Calculated properties

With r2SCAN-D4//ωB97X-D3(BJ), we obtain for the reactant complex of the gas-phase ligand exchange Ta(CH3)Cl4 + Al(CH3)3 → Ta(CH3)2Cl3 + Al(CH3)2Cl (singlet) (remark: not checked against measurements) a H − H(separated reactants) at 298 K of -26.4 kJ/mol. Calculations on solid Cr(C12H15N)(CO)3 (C12H15N has SMILES C=CCN1CC(C)c2ccccc21) (molecular crystal, SG P21/c, 4 f.u./primitive cell) with r2SCAN-D4//rev-vdW-DF2 (remark: the same calculation in rev-vdW-DF2 missed its lab check on differences between like compounds; a free molecule wasn't fully relaxed) yield a magnitude of the static lattice energy (vibrations neglected) of 119.3 kJ/mol, a molar enthalpy of sublimation at T = 298 K, taken as the electronic sublimation energy minus 2RT of 114.3 kJ/mol and a D4 dispersion contribution to the static sublimation energy of 65.4 kJ/mol. With PBEsol ΔSCF on r2SCAN+rVV10 geometries, we obtain for a Cl atom (in Cl2MoO; bonded to Mo, and to Si of the surface) of reacted MoOCl4 (split into Cl2MoO (on Co and Si), Cl (on Si) and Cl (on Co and Si)) on CoSi2(111) (bare, Si-Co-Si termination) (surface coverage 0.91 nm⁻²) (remark: its lab check passed, but had no case like this; other products may be lower) a Cl 2p3/2 core-level binding energy (CLBE, Fermi-level reference, aligned to one measured peak) of 198.50 eV. With PBEsol ΔSCF on r2SCAN geometries, we obtain for a complex of Si substituting for La and Sr substituting for La in A-type La2O3 (charge -2, atom: O with 1 Si at 1.71 Å, 2 La at 2.50 to 2.57 Å and 1 Sr at 2.75 Å, 1.7 Å from the defect) (remark: such values missed their lab check) a ΔE_B(O 1s) relative to the same site in the perfect lattice of 0.40 eV and an O 1s BE shift referenced to the mean over O sites in the pristine host of 0.53 eV. With r2SCAN + T-matrix and Boltzmann transport, we obtain for Rh on a lattice site in Si (charge state -1, free-carrier scattering neglected) (remark: this method missed its lab check on dopants that give free carriers; rough, as its electronic state depends on the k-points; its structure depends on the supercell's size) a defect concentration n_d that lowers κ_L by 10% at 300 K of 9.5e+17 cm^-3 and a defect concentration n_d that lowers κ_L by 50% at 300 K of 2.5e+19 cm^-3. Calculations on a complex of Si substituting for Hf and Ti substituting for Hf in o-HfO2 (Pca21, #29) (charge +1, spin 1/2, about C1 symmetry, nucleus: O with 1 Si at 1.83 Å and 2 Hf at 2.47 to 2.58 Å, with the most spin) with r2SCAN on HSE06 geometries (remark: a lower, rearranged state exists; the electron may be partly the host's own; in a test radical the isotropic part was over 25% off the all-electron value) yield a ¹⁷O A_iso of -91.2 MHz and a ¹⁷O dipolar hyperfine coupling T (A∥ = a_iso + 2T) of -107 MHz. Calculations on a complex of Nb substituting for Sn and Zn substituting for Sn in cassiterite (SnO2) (charge +1, spin 1, about C1 symmetry, nucleus: Sn with 6 O at 2.03 to 2.08 Å, 4.7 Å from the atom with the most spin) with r2SCAN on HSE06 geometries yield a spin density integrated over the atom's Voronoi cell of -0.001 electrons. With r2SCAN-D4//ωB97X-D3(BJ), we obtain for the gas-phase protolysis Pt(CH3O)(CH3)2Cp + CH3OH → Pt(CH3O)2(CH3)Cp + CH4 (remark: the same calculation in ωB97M-V missed its lab check on transition metals' reaction enthalpies) an enthalpy of reaction at 298 K of 15.5 kJ/mol. With PBEsol on HSE06 geometries, we obtain for a complex of Cd substituting for Ga and Mg substituting for Ga in GaP (charge -1, spin 1/2, about Cs symmetry, nucleus: Cd with 4 P at 2.48 to 2.52 Å, part of the defect, 2.52 Å from the atom with the most spin) (remark: the isotropic part lacks core polarization) a ¹¹¹Cd isotropic hyperfine coupling constant of 50.9 MHz and an anisotropic ¹¹¹Cd hyperfine coupling constant b (A∥ = a + 2b) of -20.9 MHz. Calculations on a Ga atom (bonded to 4 O; 3.88 Å from the defect) at an O vacancy (charge +2; the missing O was bonded to 2 Ga and 1 Zn; nearest metals Zn at 1.7 Å, Ga at 2.2 Å, Ga at 2.6 Å, Ga at 3.1 Å and Zn at 3.1 Å) in amorphous Ga-Zn oxide (Ga:Zn = 2:1) with HSE06 on r2SCAN geometries (remark: such values missed their lab check; a learned potential made the glass; includes a lasting rearrangement of the glass) yield a gallium-71 quadrupolar coupling C_Q of -5.2 MHz. Calculations on a Zn atom (bonded to 4 O; 3.40 Å from the defect) at an O vacancy holding one H (charge +1; as H on metal; the missing O was bonded to 1 Ga and 2 Zn; nearest metals Ga at 1.8 Å, Zn at 2.1 Å, Zn at 2.8 Å, Zn at 3.2 Å and Zn at 3.3 Å) in a-In–Ga–Zn–O with cation ratio In:Ga:Zn = 1:1:4 with r²SCAN (remark: not checked against measurements; a learned potential made the glass; without the cell's charged background, about 0.2 eV higher per unit of positive charge; with the core hole its sign may differ) yield a Zn 1s XPS binding energy shift (initial-state approximation) referenced to the mean of all Zn sites in the defect-free film of 0.06 eV and an initial-state Zn 1s core-level binding energy shift relative to the same atom in the defect-free structure of 0.08 eV. Calculations on HfO2 in the non-polar Pbcn orthorhombic phase with uncompensated vacancies at 3.12% of the O sites (epitaxially constrained to the polar phase's -2% biaxially strained (001) plane, in its own most stable orientation, Hf32O62 cell) with HSE06 on r2SCAN+rVV10 geometries (remark: not checked against measurements) yield a calculated E_gap (counting any defect levels) of 2.0 eV.